Computed values

compound & space group & system & functional & remark & result \\
\hline
Ta-Ni compound TaNi$_{7}$ & P$\bar{6}$m2 & - & PBEsol & - & E$_{form}$ -0.15 eV per atom \\
calcium cobalt carbide CaCoC & P4/nmm & - & PBEsol & - & density of electronic states g(E) within roughly 0.2 eV on either side of the Fermi level 0.437 states/eV per atom \\
MgIn2Se4 & I422 & at 4 GPa & PET-OMat-S (machine-learned potential) & - & cell volume per atom 24.4 Å^3/atom \\
Cu7Pb & Fm-3m & - & PBEsol & - & density of electronic states g(E) within roughly 0.2 eV on either side of the Fermi level 0.295 states/eV per atom \\
Cr-Zn compound CrZn$_{12}$ & Im$\bar{3}$ & - & SevenNet-l3i5 (machine-learned potential) & not the ground state; without LO-TO splitting & highest optical phonon frequency at Γ 219 cm⁻¹ \\
Ru2CoSn & F-43m & - & r2SCAN & - & density of electronic states g(E) within roughly 0.2 eV on either side of the Fermi level 0.492 states/eV per atom; average electron speed at the Fermi level 4.758 10⁵ m/s; spin polarisation near the Fermi level -5.04 %; highest spin magnetic moment among all atomic sites 1.987 Bohr magnetons \\
tin platinum telluride SnPt$_{3}$Te$_{8}$ & P2/m & ε$_{biax}$ = -1.5% in the (010) plane & TASK & - & calculated band gap 0.00 eV \\
molybdenum nickel gallium sulfide Mo$_{4}$NiGaS$_{8}$ & F$\bar{4}$3m & - & PBEsol & without LO-TO splitting & highest optical phonon frequency at Γ 571 cm⁻¹ \\